Calculated properties

r²SCAN+rVV10 predicts that Sn$_{2}$SbSe in P4mm has an average atomic basin volume of tin from Bader analysis of 25.0 Å³, an average atomic basin volume of antimony from Bader analysis of 32.6 Å³ and an average atomic basin volume of selenium from Bader analysis of 30.2 Å³. r²SCAN+U gives Mn$_{4}$CaSr$_{6}$O$_{13}$ in P2$_{1}$ an average atomic basin volume of strontium from Bader analysis of 16.3 Å³, an average atomic basin volume of calcium from Bader analysis of 11.8 Å³, an average atomic basin volume of manganese from Bader analysis of 9.4 Å³ and an average atomic basin volume of oxygen from Bader analysis of 14.1 Å³. r2SCAN predicts that Al$_{6}$RhFe$_{5}$ in Cmmm has an average atomic basin volume of iron from Bader analysis of 17.4 Å³, an average atomic basin volume of rhodium from Bader analysis of 24.1 Å³ and an average atomic basin volume of aluminum from Bader analysis of 6.9 Å³. r2SCAN gives Sn$_{4}$Zn$_{3}$AgCa$_{2}$ in P-4m2 an average atomic basin volume of calcium from Bader analysis of 16.1 Å³, an average atomic basin volume of silver from Bader analysis of 23.2 Å³, an average atomic basin volume of zinc from Bader analysis of 19.8 Å³ and an average atomic basin volume of tin from Bader analysis of 30.2 Å³. r²SCAN+rVV10 predicts that Zn$_{2}$O$_{2}$F$_{4}$ in C2/m has an average atomic basin volume of zinc from Bader analysis of 8.8 Å³, an average atomic basin volume of oxygen from Bader analysis of 15.0 Å³ and an average atomic basin volume of fluorine from Bader analysis of 13.3 Å³. r2SCAN gives PbAlTeO6 in P-31c an average atomic basin volume of lead from Bader analysis of 17.7 Å³, an average atomic basin volume of aluminum from Bader analysis of 3.2 Å³, an average atomic basin volume of tellurium from Bader analysis of 8.5 Å³ and an average atomic basin volume of oxygen from Bader analysis of 13.6 Å³. r2SCAN predicts that AgCa$_{2}$Ge in P4/mmm has an average atomic basin volume of calcium from Bader analysis of 14.5 Å³, an average atomic basin volume of silver from Bader analysis of 31.5 Å³ and an average atomic basin volume of germanium from Bader analysis of 35.7 Å³. r²SCAN+rVV10 gives Au$_{2}$Ba$_{6}$HI$_{3}$ in C2/m an average atomic basin volume of barium from Bader analysis of 32.5 Å³, an average atomic basin volume of gold from Bader analysis of 47.2 Å³, an average atomic basin volume of hydrogen from Bader analysis of 19.3 Å³ and an average atomic basin volume of iodine from Bader analysis of 52.2 Å³. r2SCAN gives CaB2S3O13 in P21/m an average atomic basin volume of calcium from Bader analysis of 12.4 Å³, an average atomic basin volume of boron from Bader analysis of 1.2 Å³, an average atomic basin volume of sulfur from Bader analysis of 3.4 Å³ and an average atomic basin volume of oxygen from Bader analysis of 14.6 Å³. r²SCAN+rVV10 predicts that AgInSe2 in R3m has an average atomic basin volume of silver from Bader analysis of 23.4 Å³, an average atomic basin volume of indium from Bader analysis of 22.3 Å³ and an average atomic basin volume of selenium from Bader analysis of 32.7 Å³. r2SCAN predicts that Zr$_{2}$HfCaN$_{4}$ in Imma has an average atomic basin volume of calcium from Bader analysis of 10.5 Å³, an average atomic basin volume of hafnium from Bader analysis of 11.5 Å³, an average atomic basin volume of zirconium from Bader analysis of 11.5 Å³ and an average atomic basin volume of nitrogen from Bader analysis of 13.5 Å³. r²SCAN+rVV10 gives SrHgTc2O8 in P-3m1 an average atomic basin volume of strontium from Bader analysis of 17.3 Å³, an average atomic basin volume of mercury from Bader analysis of 37.5 Å³, an average atomic basin volume of technetium from Bader analysis of 11.6 Å³ and an average atomic basin volume of oxygen from Bader analysis of 19.8 Å³. r²SCAN+rVV10 gives InCs$_{2}$P in Amm2 an average atomic basin volume of cesium from Bader analysis of 41.8 Å³, an average atomic basin volume of indium from Bader analysis of 38.8 Å³ and an average atomic basin volume of phosphorus from Bader analysis of 40.0 Å³. r2SCAN predicts that InCu$_{4}$Sc in F-43m has an average atomic basin volume of scandium from Bader analysis of 11.0 Å³, an average atomic basin volume of copper from Bader analysis of 13.9 Å³ and an average atomic basin volume of indium from Bader analysis of 19.7 Å³. r2SCAN gives AgH$_{4}$F$_{5}$ in I4$_{1}$/a an average atomic basin volume of silver from Bader analysis of 19.7 Å³, an average atomic basin volume of hydrogen from Bader analysis of 0.9 Å³ and an average atomic basin volume of fluorine from Bader analysis of 16.1 Å³. r2SCAN predicts that YCuZn in P-62m has an average atomic basin volume of yttrium from Bader analysis of 16.0 Å³, an average atomic basin volume of copper from Bader analysis of 20.4 Å³ and an average atomic basin volume of zinc from Bader analysis of 19.2 Å³. r2SCAN gives Ag$_{2}$PdMg$_{8}$ in C2/m an average atomic basin volume of magnesium from Bader analysis of 8.2 Å³, an average atomic basin volume of palladium from Bader analysis of 54.0 Å³ and an average atomic basin volume of silver from Bader analysis of 48.5 Å³. r2SCAN predicts that CuLa$_{2}$AsS$_{5}$ in Cmc2$_{1}$ has an average atomic basin volume of lanthanum from Bader analysis of 20.6 Å³, an average atomic basin volume of copper from Bader analysis of 13.5 Å³, an average atomic basin volume of arsenic from Bader analysis of 17.3 Å³ and an average atomic basin volume of sulfur from Bader analysis of 25.6 Å³. r2SCAN predicts that CuSc$_{6}$Sb$_{2}$ in P-62m has an average atomic basin volume of scandium from Bader analysis of 14.5 Å³, an average atomic basin volume of copper from Bader analysis of 34.3 Å³ and an average atomic basin volume of antimony from Bader analysis of 40.1 Å³. r2SCAN predicts that PbZr$_{3}$O in Cmcm has an average atomic basin volume of zirconium from Bader analysis of 17.4 Å³, an average atomic basin volume of lead from Bader analysis of 30.1 Å³ and an average atomic basin volume of oxygen from Bader analysis of 11.1 Å³. r2SCAN gives PtBa$_{2}$Si in P2$_{1}$/m an average atomic basin volume of barium from Bader analysis of 30.4 Å³, an average atomic basin volume of platinum from Bader analysis of 35.5 Å³ and an average atomic basin volume of silicon from Bader analysis of 28.8 Å³. r2SCAN gives AuPtZr in Cmcm an average atomic basin volume of zirconium from Bader analysis of 12.5 Å³, an average atomic basin volume of platinum from Bader analysis of 21.6 Å³ and an average atomic basin volume of gold from Bader analysis of 20.1 Å³. r2SCAN gives KLiMnSe2 in I-4m2 an average atomic basin volume of potassium from Bader analysis of 22.8 Å³, an average atomic basin volume of lithium from Bader analysis of 3.5 Å³, an average atomic basin volume of manganese from Bader analysis of 15.2 Å³ and an average atomic basin volume of selenium from Bader analysis of 39.7 Å³. r2SCAN gives SnGaAu$_{2}$Ca in P4/nmm an average atomic basin volume of calcium from Bader analysis of 15.1 Å³, an average atomic basin volume of gold from Bader analysis of 27.8 Å³, an average atomic basin volume of gallium from Bader analysis of 16.0 Å³ and an average atomic basin volume of tin from Bader analysis of 24.3 Å³.